DFT results

| formula | space group | system | theory | remark | E_surf [J m⁻²] |
|---|---|---|---|---|---|
| MoCuAl4 intermetallic | P4/mmm, tetragonal | (101) surface plane, thickness t = 16.9 Å | HSE06 | doubtful: it includes the strain energy of another functional's geometry | 1.4 |